Simulation summary

AlO3Sc in R3c, no. 161, (0001) in-plane biaxial strain of +1.5%
functional: GGA-PBEsol
energy relative to the unstrained cell: 6.160 meV/atom
mean in-plane stress, positive in tension: 6.946 GPa